First-principles data

BaPt2Al3 (C2/m) was studied in r2SCAN, where its states at Fermi level with spin-orbit coupling equals 0.38 per eV per atom.
Within r2SCAN, HfTiC (No. 12) is found to have a volume of 15 Å³ per atom.
YNi2Zn2 (No. 139) was studied in r2SCAN, where its field gradient Vzz (Y) equals 3.74 ×10²¹ V/m² and its field gradient's asymmetry (Y) equals 0.00.
Within r2SCAN, LaNiPdSnAs (P4/nmm) is found to have a reflectance (450 nm) of 46 %, a reflectance (550 nm) of 47 %, a reflectance (633 nm) of 53 % and a reflectance (650 nm) of 54 %.
Within r2SCAN, K2Ta3WO12 (No. 166) is found to have a plasma frequency of 1.07 eV, a rms Fermi velocity of 1.33 ×10⁵ m/s, a resistivity times mean free path of 62.5 ×10⁻¹⁶ Ω m², a lowest plasma frequency of 0.67 eV, a highest plasma frequency of 1.22 eV and a resistivity times mean free path along best axis of 49.3 ×10⁻¹⁶ Ω m².
Pt5Ge2 (No. 123) was studied in r2SCAN, where its mean Bader basin volume (Pt) equals 17.5 Å³ and its mean Bader basin volume (Ge) equals 11.5 Å³.
Within r2SCAN, YPt4Ga6 (No. 187) is found to have a bulk modulus of 147 GPa.
Rb3Mg2USe6 (No. 12) was studied in r2SCAN+rVV10, where its electron density of states mass equals 8.2 m_e, its effective density of conduction states at 300 K equals 5.9e+20 per cm³, its distance to the next conduction band of its spin equals 0.01 eV, its hole density of states mass equals 22 m_e, its effective density of valence states at 300 K equals 2.7e+21 per cm³ and its distance to the next valence band of its spin equals 0.10 eV.
Within r2SCAN shifted to the HSE06 gap, AcNiPuS4 (No. 2) is found to have a refractive index at 589 nm (at 17° from b) of 2.00, a refractive index at 589 nm (at 10° from c) of 3.28 and a refractive index at 589 nm (at 14° from a) of 3.98.
Within r2SCAN, LiAc4AgO8 (Cmmm) is found to have a calculated band gap of 0.8 eV.
Gd3AmZr4O14 (No. 166) was studied in r2SCAN, where its mean electron effective mass equals 12.00 electron masses.
Li2SnS3 (No. 15) was studied in r2SCAN, where its shear modulus equals 33.2 GPa, its Young's modulus equals 80.2 GPa, its Poisson ratio equals 0.21, its density equals 3.47 g/cm³, its hydrostatic bulk modulus equals 45.4 GPa and its universal anisotropy index equals 0.31. In the lab, it shows a density of 3.507 g/cm³ (monoclinic, X-ray density).
C16H15N3 (No. 2) was studied in r2SCAN+rVV10 shifted to the HSE06 gap, where its refractive index at 589 nm (at 46° from c) equals 1.58, its refractive index at 589 nm (at 41° from b) equals 2.10 and its refractive index at 589 nm (at 40° from a) equals 2.16.
Within r2SCAN, Co6RhPt (P4/mmm) is found to have a magnetisation of 1.60 T and a spin polarisation at Fermi level of -59 %.
Within r2SCAN, Y2Ru3Ga4 (Fmmm) is found to have an electrons per atom (filled shells, Y 4d) of 2.1, a band centre from the Fermi level (filled shells, Y 4d) of -2.48 eV, an electrons per atom (filled shells, Ru 4d) of 7.3, a band centre from the Fermi level (filled shells, Ru 4d) of -2.61 eV, an electrons per atom (filled shells, Ga 4s) of 1.1 and a band centre from the Fermi level (filled shells, Ga 4s) of -6.48 eV.
Within r2SCAN+U, LiSrTiF6 (No. 9) is found to have an electrons per atom (filled shells, Ti 3d) of 1.9, a band centre from the valence band top (filled shells, Ti 3d) of -3.69 eV, an electrons per atom (filled shells, F 2p) of 5.7 and a band centre from the valence band top (filled shells, F 2p) of -5.71 eV.
Within r2SCAN, SrYIrO6 (No. 163) is found to have a site moments (Ir) of 0.78 μB and a site moments (O) of 0.12 μB.
Within r2SCAN, Mg3Ag4In (No. 166) is found to have a wavelength (dip in reflectance) of 730 nm and a reflectance (dip in reflectance) of 56 %.
Within r2SCAN, La4Al2O9 (No. 14) is found to have an electrons per atom (filled shells, La 5d) of 1.1, a band centre from the valence band top (filled shells, La 5d) of -1.75 eV, an electrons per atom (filled shells, La 4f) of 0.2, a band centre from the valence band top (filled shells, La 4f) of -0.81 eV, an electrons per atom (filled shells, Al 3p) of 0.7 and a band centre from the valence band top (filled shells, Al 3p) of -2.48 eV.
Within r2SCAN, Cs2Al2Sb2O7 (No. 164) is found to have a bulk over shear modulus of 1.87, a longitudinal sound speed of 4.21 km/s, a transverse sound speed of 2.35 km/s, a mean sound speed of 2.62 km/s, a Debye temperature of 289 K and a minimum lattice thermal conductivity of 0.68 W/(m K).
Within r2SCAN, Mo3Rh6Pt (No. 11) is found to have a states at the Fermi level per eV per atom of its element (Mo 4d) of 0.79, a states at the Fermi level per eV per atom of its element (Rh 4d) of 0.78 and a states at the Fermi level per eV per atom of its element (Pt 5d) of 0.68.
Cu4O(PO4)2 (No. 2) was studied in r2SCAN, where its distance to the next valence band of its spin equals 0.00 eV.
SrFeAlO4 (No. 82) was studied in r2SCAN+U, where its nearest neighbours (Al–O) equals 1.77 Å, its nearest neighbours (Fe–O) equals 1.87 Å and its nearest neighbours (Sr–O) equals 2.53 Å.
Cu6TaO8 (No. 22) was studied in r2SCAN+U, where its field gradient Vzz (Ta) equals -4.75 ×10²¹ V/m², its field gradient's asymmetry (Ta) equals 0.59, its quadrupole coupling size (Ta) equals 364 MHz and its highest NQR line (Ta) equals 75.2 MHz.